{"formula": "MgAgLaTe3", "sg": "P2_1/m, monoclinic", "xc": "r2SCAN and r2SCAN+rVV10", "static permittivity": 19.5}
{"formula": "β-Zr2N2S", "xc": "r²SCAN", "static permittivity": 21.7}
{"formula": "C4H6FN3Zn", "sg": "I-42d, tetragonal", "xc": "r2SCAN and r2SCAN+rVV10", "static permittivity": 4.2}
{"formula": "CdHgS2", "sg": "P-4m2, tetragonal", "xc": "r2SCAN and r2SCAN+rVV10", "static permittivity": 15.0}
{"formula": "CaCo3C4O12", "sg": "P1, triclinic", "xc": "r2SCAN+U and HSE06", "static permittivity": 9.3}
{"formula": "AgRhSnS4", "sg": "Imma", "xc": "r²SCAN", "static permittivity": 13.1}
{"formula": "BaB2S4", "sg": "Cc, monoclinic", "xc": "r²SCAN", "static permittivity": 9.0}
{"formula": "TaFeCaO5", "sg": "C2/c, monoclinic", "xc": "r2SCAN+U and HSE06", "static permittivity": 31.9}
{"formula": "ZnGaVO4", "sg": "C2/m", "xc": "r2SCAN+U and HSE06", "static permittivity": 10.9}
{"formula": "YInGeS4", "sg": "P21", "xc": "r2SCAN and r2SCAN+rVV10", "static permittivity": 18.9}
{"formula": "LaRbO2", "sg": "R-3m, rhombohedral", "xc": "r²SCAN", "static permittivity": 18.7}
{"formula": "Hg2GeSe4", "sg": "I-4, tetragonal", "xc": "r2SCAN and r2SCAN+rVV10", "static permittivity": 17.2}